Computed values

Formula  Symmetry  Case  Theory  Remark  Equilibrium activation energy for diffusion by the Nb vacancy mechanism, relative to its most stable site (Nb-rich limit) [eV]  Equilibrium Ea for Nb-vacancy-assisted diffusion from the ground-state site, Si-rich [eV]
NbSi2  P6_222, no. 180  dissolved Y, rich limits set by the pure elements or spontaneous vacancies, ignoring other compounds  optB86b-vdW on r²SCAN geometries  the same calculation in r2SCAN missed its lab check; this route is in doubt  7.99  6.40